Simulation summary

- gaseous CdCl2⁻, doublet, anion of: cadmium dichloride: ωB97X-D3(BJ) Cd-Cl distance (center to ligand) 2.482 Å, Cl-Cd-Cl angle 118 degrees